Computed values

| Formula | Case | Theory | Remark | Result |
|---|---|---|---|---|
| amorphous phase of In-Ga-Zn-O with 5:1:6 cation stoichiometry | O atom (bonded to 1 In and 3 Zn; 3.86 Å from the defect) at an O vacancy holding one H (charge -1; as H on metal; the missing O was bonded to 1 In and 3 Zn; nearest metals Zn at 1.6 Å, Zn at 1.8 Å, In at 2.0 Å, Zn at 2.2 Å and Zn at 3.1 Å) | DFT (r2SCAN) | such values missed their lab check; a learned potential made the glass; it may ionize in a larger cell; metals trap two of the electrons, and in HSE06 such forms are almost never as stable as charge +1 | ¹⁷O QCC (C_Q) 1.58 MHz; electric field gradient asymmetry parameter 0.26 |
| (101) surface of α-cristobalite SiO$_{2}$ with 4.9 Q³ silanols/nm² | band of the antisymmetric Si-O stretch of O bonded to two Si (mixed with the rock of CH3 bonded to N; one mode per cell) at the reacting site after the step O-H* + SiMe2(NMe2)2 → O-SiMe(NMe2)2* + CH4, 1.6 nm² cell | rev-vdW-DF2 | the product may have lower forms | mean bond length ⟨r⟩ of the stretching bonds 1.630 Å |
| loss of one N atom from adsorbed NBN to the Ir(211) surface, leaving BN* and N* | - | harmonic transition-state theory on r2SCAN+rVV10//rev-vdW-DF2 | the same calculation in rev-vdW-DF2 missed its lab check on barriers; the barrier may be too low, as DFT didn't follow the whole path | decadic logarithm of the forward rate coefficient in s⁻¹ at 200 °C 7.4; decadic logarithm of the forward rate coefficient in s⁻¹ at 300 °C 8.3; decadic logarithm of the forward rate coefficient in s⁻¹ at 400 °C 9.0; common logarithm of the rate constant of the back reaction in s⁻¹ per site, at 300 °C and unit coverages -1.7 |
| Ga in place of one Mo atom 2.5 Å below the Mo(111) surface | - | RPBE on rescaled rev-vdW-DF2 geometries | the same calculation in rev-vdW-DF2 missed its lab check on pure metals | ΔE for host + GaH$_{3}$(g) → host with Ga in place of one Mo + 3/2 H$_{2}$(g) + Mo(s) -0.74 eV; segregation energy relative to the equivalent site 5.2 Å below the surface (negative if this site is favored) 0.05 eV |